First-principles data

According to r²SCAN+SOC, the (110) surface of HfAu2Zn [Fm-3m] (4.6 Å film) has a specific surface energy of 1.2 J m-2. According to r²SCAN+D3(BJ)+SOC, a (110) slab of VMo [P4/nmm] (10.8 Å slab) (remark: doubtful: it includes the strain energy of another functional's geometry) has a specific surface energy of 3.4 J m-2. At the r²SCAN+SOC level, the (110) surface of PaO2 [Fm-3m] (9.5 Å film) (remark: doubtful: it includes the strain energy of another functional's geometry) shows a specific surface energy of 1.5 J m-2. At the PBEsol level, the (110) surface of Ti2TaBi [P4/mmm] (4.9 Å film) shows a specific surface energy of 1.4 J m-2. According to r2SCAN, a (11-20) slab of In4NP3 [P3m1] (6.0 Å slab) has a specific surface energy of 0.6 J m-2. At the HSE12 level, a (10-11) slab of hexagonal zirconium monoxide (7.8 Å slab) (remark: doubtful: it includes the strain energy of another functional's geometry) shows a specific surface energy of 1.7 J m-2. At the r2SCAN level, a (010) slab of Mg3SSe2 [Immm] (10.7 Å slab) shows a specific surface energy of 0.4 J m-2. According to r2SCAN, a (101) slab of YZr4Ru5 [P4/mmm] (9.6 Å slab) has a specific surface energy of 2.5 J m-2. At the BEEF-vdW level, a (11-20) slab of CaLaRh4In2 [P-6m2] (11.3 Å slab) (remark: doubtful: it includes the strain energy of another functional's geometry) shows a specific surface energy of 1.0 J m-2. At the PET-OMAD-S (machine-learned potential) level, a (110) slab of Ag3Al7 [C2/m] (11.5 Å slab) shows a specific surface energy of 1.0 J m-2. According to rMS-RPBEl, a (10-10) slab of indium(I) selenide [P-3m1] (10.5 Å slab) (remark: doubtful: it includes the strain energy of another functional's geometry) has a specific surface energy of 0.2 J m-2. At the AM05 level, a (0001) slab of MnNi3 [P63/mmc] (8.1 Å slab) (remark: doubtful: it includes the strain energy of another functional's geometry) shows a specific surface energy of 2.7 J m-2. According to PET-OMat-S (machine-learned potential), a (100) slab of HfCu4Zn4 [I4/mmm] (16.8 Å slab) has a specific surface energy of 1.4 J m-2. According to PBEsol, a (110) slab of chalcopyrite silver indium selenide (6.4 Å slab) has a specific surface energy of 0.3 J m-2. At the PBEsol level, a (110) slab of Sr2ZnPAs [Cmc21] (4.1 Å slab) shows a specific surface energy of 0.7 J m-2. At the HSE06 level, a (100) slab of Cs2PdH4 [P42/mnm] (15.3 Å slab) shows a specific surface energy of 0.2 J m-2. At the HSE06 level, a (110) slab of Sr3Cu2In4 [C2/m] (12.9 Å slab) (remark: doubtful: it includes the strain energy of another functional's geometry) shows a specific surface energy of 0.7 J m-2. According to HISS, a (110) slab of Cu2SnSSe2 [Cmc21] (11.8 Å slab) (remark: doubtful: it includes the strain energy of another functional's geometry) has a specific surface energy of 0.4 J m-2. According to HSE06, a (010) slab of NbPtGe [P21/m] (5.8 Å slab) (remark: doubtful: it includes the strain energy of another functional's geometry) has a specific surface energy of 2.1 J m-2. At the PBEsol level, a (11-20) slab of Y3PS2 [P-3m1] (3.9 Å slab) shows a specific surface energy of 1.3 J m-2. According to vdW-DF3-opt2, a (11-20) slab of Ti4CP2N [P-3m1] (7.8 Å slab) (remark: doubtful: it includes the strain energy of another functional's geometry) has a specific surface energy of 2.5 J m-2. At the MACE-MPA-0 (machine-learned potential) level, a (11-20) slab of AgInSeTe [R3m] (4.4 Å slab) shows a specific surface energy of 0.1 J m-2. According to SG4, the (010) surface of Pd5Au2Zn2 [C2/m] (6.0 Å film) (remark: doubtful: it includes the strain energy of another functional's geometry) has a specific surface energy of 1.7 J m-2. According to r2SCAN, a (11-20) slab of Mo2Ru3Ni [P-6m2] (5.4 Å slab) (remark: doubtful) has a specific surface energy of 2.7 J m-2.